DFT results

DFT-HSE06 predicts that ordered Mg0.5Zn0.5O(100) surface [Pmmn] (film thickness 6.0 Å) has an E_vac − E_VBM of 5.88 eV.

DFT-HSE06 gives CsTaSBr4(100) surface [C2] (film thickness 16.9 Å) an E_vac − E_VBM of 7.31 eV.